Simulation summary

## densified amorphous SiO2, one CO2 molecule, at one cell's bottleneck, in a ring of 9 Si and 9 O atoms, centred 1.87 Å from the nearest atom of the undisturbed glass, closest contact O to O 2.25 Å, at the transition state
r2SCAN+rVV10 results
remark: the glass is a bond-switching model
ω$_{harm}$ of the guest (7th highest mode, fixed host): 220 cm⁻¹
ω$_{harm}$ of the guest (8th highest mode, fixed host): 170 cm⁻¹

## hydrogenated amorphous carbon (a-C:H) with 36% H (modelled as C96H54), one CO molecule, at one cell's lowest site, centred 2.9 Å from the nearest atom of the undisturbed glass, closest contact C to H 2.68 Å, at rest
r2SCAN+rVV10 results
remark: the glass is a bond-switching model; for the intact gas, which may also react with the glass
rigid-host harmonic ω$_{max}$ of the guest: 2160 cm⁻¹
ω$_{harm}$ of the guest (2nd highest mode, fixed host): 100 cm⁻¹
guest harm. vib. freq. (3rd highest, glass fixed): 90 cm⁻¹
ω$_{harm}$ of the guest (4th highest mode, fixed host): 60 cm⁻¹
ω$_{harm}$ of the guest (5th highest mode, fixed host): 50 cm⁻¹
ω$_{harm}$ of the guest (6th highest mode, fixed host): 40 cm⁻¹

## organosilicate glass (SiCOH) in porous form (methyl:Si = 2:3, cell formula Si$_{27}$C$_{18}$O$_{45}$H$_{54}$), one Xe atom, transition-state structure in one cell's limiting constriction, whose centre lies 2.98 Å from the nearest atom of the undistorted network, shortest contact 3.35 Å from guest Xe to host H
r2SCAN+rVV10 results
remark: the glass is a bond-switching model
rigid-host harmonic ω$_{max}$ of the guest: 30 cm⁻¹
ω$_{harm}$ of the guest (2nd highest mode, fixed host): 20 cm⁻¹

## a-SiN:H with 20 at.% H (Si$_{44}$N$_{62}$H$_{26}$ model), one N2 molecule, guest stationary in the most stable position of one cell, its centre 2.23 Å from the nearest atom of the empty glass, nearest guest–host pair N–H at 2.23 Å
r2SCAN+rVV10 results
remark: the glass is a bond-switching model; for the intact gas, which may also react with the glass
rigid-host harmonic ω$_{max}$ of the guest: 2470 cm⁻¹
ω$_{harm}$ of the guest (2nd highest mode, fixed host): 210 cm⁻¹
guest harm. vib. freq. (3rd highest, glass fixed): 200 cm⁻¹
ω$_{harm}$ of the guest (4th highest mode, fixed host): 150 cm⁻¹
ω$_{harm}$ of the guest (5th highest mode, fixed host): 140 cm⁻¹
ω$_{harm}$ of the guest (6th highest mode, fixed host): 80 cm⁻¹

## PSG with a 1:8 P:Si atomic ratio (modeled as Si$_{32}$P$_{4}$O$_{74}$), one H2 molecule, at the TS, bottleneck of one cell, ring = 6 Si + 6 O, d(bottleneck center–nearest atom) = 2.15 Å in the unperturbed host, guest–host d$_{min}$ = 2.25 Å for H···O
r2SCAN+rVV10 results
remark: the glass is a bond-switching model
rigid-host harmonic ω$_{max}$ of the guest: 4470 cm⁻¹
ω$_{harm}$ of the guest (2nd highest mode, fixed host): 750 cm⁻¹
guest harm. vib. freq. (3rd highest, glass fixed): 580 cm⁻¹
ω$_{harm}$ of the guest (4th highest mode, fixed host): 550 cm⁻¹
ω$_{harm}$ of the guest (5th highest mode, fixed host): 420 cm⁻¹

## organosilicate glass (SiCOH) with CH3/Si = 1/3 (Si$_{30}$C$_{10}$O$_{55}$H$_{30}$ model), one N2 molecule, guest stationary in the most stable position of one cell, its centre 2.81 Å from the nearest atom of the empty glass, nearest guest–host pair N–H at 2.88 Å
r2SCAN+rVV10 results
remark: the glass is a bond-switching model
rigid-host harmonic ω$_{max}$ of the guest: 2490 cm⁻¹
ω$_{harm}$ of the guest (2nd highest mode, fixed host): 100 cm⁻¹
guest harm. vib. freq. (3rd highest, glass fixed): 80 cm⁻¹
ω$_{harm}$ of the guest (4th highest mode, fixed host): 70 cm⁻¹
ω$_{harm}$ of the guest (5th highest mode, fixed host): 50 cm⁻¹

## Si$_{36}$O$_{75}$H$_{6}$ model of amorphous SiO$_{2}$ with a 1:6 OH-to-Si ratio, one CO2 molecule, guest stationary in the most stable position of one cell, its centre 2.77 Å from the nearest atom of the empty glass, nearest guest–host pair O–H at 2.69 Å
r2SCAN+rVV10 results
remark: the glass is a bond-switching model
rigid-host harmonic ω$_{max}$ of the guest: 2420 cm⁻¹
ω$_{harm}$ of the guest (2nd highest mode, fixed host): 1360 cm⁻¹
guest harm. vib. freq. (3rd highest, glass fixed): 640 cm⁻¹
ω$_{harm}$ of the guest (4th highest mode, fixed host): 630 cm⁻¹
ω$_{harm}$ of the guest (5th highest mode, fixed host): 150 cm⁻¹
ω$_{harm}$ of the guest (6th highest mode, fixed host): 120 cm⁻¹

## amorphous silicon oxycarbide with 9% C and no H (modelled as Si42C10O64), one NH3 molecule, at one cell's bottleneck, in a ring of 14 Si, 2 C and 12 O atoms, centred 2.97 Å from the nearest atom of the undisturbed glass, closest contact H to O 2.45 Å, at the transition state
r2SCAN+rVV10 results
remark: the glass is a bond-switching model; for the intact gas, which may also react with the glass; a lower path may be missing
rigid-host harmonic ω$_{max}$ of the guest: 3590 cm⁻¹
ω$_{harm}$ of the guest (2nd highest mode, fixed host): 3570 cm⁻¹
guest harm. vib. freq. (3rd highest, glass fixed): 3450 cm⁻¹
ω$_{harm}$ of the guest (4th highest mode, fixed host): 1650 cm⁻¹
ω$_{harm}$ of the guest (5th highest mode, fixed host): 1630 cm⁻¹
ω$_{harm}$ of the guest (6th highest mode, fixed host): 1000 cm⁻¹

## hydrogenated amorphous silicon carbonitride (SiCN:H) with 39% H (modelled as Si36N22C28H54), one CH4 molecule, at one cell's lowest site, centred 2.88 Å from the nearest atom of the undisturbed glass, closest contact H to H 2.37 Å, at rest
r2SCAN+rVV10 results
remark: the glass is a bond-switching model
ω$_{harm}$ of the guest (7th highest mode, fixed host): 1320 cm⁻¹
ω$_{harm}$ of the guest (8th highest mode, fixed host): 1310 cm⁻¹
ω$_{harm}$ of the guest (9th highest mode, fixed host): 1300 cm⁻¹
ω$_{harm}$ of the guest (10th highest mode, fixed host): 180 cm⁻¹
ω$_{harm}$ of the guest (11th highest mode, fixed host): 150 cm⁻¹
ω$_{harm}$ of the guest (12th highest mode, fixed host): 110 cm⁻¹

## organosilicate glass (SiCOH) with one methyl group to each Si (modelled as Si22C22O33H66), one H2 molecule, at one cell's lowest site, centred 2.7 Å from the nearest atom of the undisturbed glass, closest contact H to H 2.46 Å, at rest
r2SCAN+rVV10 results
remark: the glass is a bond-switching model
rigid-host harmonic ω$_{max}$ of the guest: 4350 cm⁻¹
ω$_{harm}$ of the guest (2nd highest mode, fixed host): 230 cm⁻¹
guest harm. vib. freq. (3rd highest, glass fixed): 220 cm⁻¹
ω$_{harm}$ of the guest (4th highest mode, fixed host): 140 cm⁻¹
ω$_{harm}$ of the guest (5th highest mode, fixed host): 130 cm⁻¹

## sp²-hybridized amorphous BN, one NH3 molecule, at the TS, bottleneck of one cell, ring = 9 B + 9 N, d(bottleneck center–nearest atom) = 2.48 Å in the unperturbed host, guest–host d$_{min}$ = 1.96 Å for H···N
r2SCAN+rVV10 results
remark: the glass is a bond-switching model; for the intact gas, which may also react with the glass; the barrier is only a lower bound for its path; one of the path's saddles is unconfirmed, so the barrier may be too low; a lower path may be missing
ω$_{harm}$ of the guest (7th highest mode, fixed host): 550 cm⁻¹
ω$_{harm}$ of the guest (8th highest mode, fixed host): 400 cm⁻¹
ω$_{harm}$ of the guest (9th highest mode, fixed host): 370 cm⁻¹
ω$_{harm}$ of the guest (10th highest mode, fixed host): 300 cm⁻¹
ω$_{harm}$ of the guest (11th highest mode, fixed host): 230 cm⁻¹